Calculated properties

Within r²SCAN+U, CoReF6 (space group R-3) is found to have a magnetic moment of 0.00 μB/atom. Within r²SCAN+rVV10, Cd3MnS4 (space group P-43m) is found to have a magnetic moment of 0.00 μB/atom. Gd3NbO7 (space group Pnma) was studied in r2SCAN, where its magnetic moment equals 0.00 μB/atom. PbFe2V2O8F2 (space group C2/m) was studied in r²SCAN+U, where its magnetic moment equals 0.00 μB/atom.